Computed values

At the RPBE level, a Si-centred dangling bond with mixed Si₂Ge back-bonding near SiO2 on Si-strained Si0.5Ge0.5(001) (0.8 Å into the Si0.5Ge0.5 from interface 2, total charge 0, reaction: Si-H + NH3 → Si-NH2 + H2) (remark: one path at one site in one model; may include a change elsewhere in the stack; not checked against measurements) shows a relative energy of the initial configuration (zero: neutral passivated defect alone + gaseous NH3) of 1.47 eV, a transition-state energy relative to the isolated neutral passivated site and gas-phase NH3 of 2.45 eV and a FS energy vs. lone neutral passivated center and NH3(g) of 1.44 eV. At the HISS level, an unsaturated Si bond with three Si back-bonds near the SiO2/Si0.75Ge0.25(001) interface, Si0.75Ge0.25 being strained to Si (0.8 Å into the Si0.75Ge0.25 from interface 2, total charge 0, reaction: Si-H + NH3 → Si-NH2 + H2) (remark: one path at one site in one model; not checked against measurements) shows a relative energy of the initial configuration (zero: neutral passivated defect alone + gaseous NH3) of 0.75 eV, a transition-state energy relative to the isolated neutral passivated site and gas-phase NH3 of 1.90 eV and a FS energy vs. lone neutral passivated center and NH3(g) of 0.85 eV.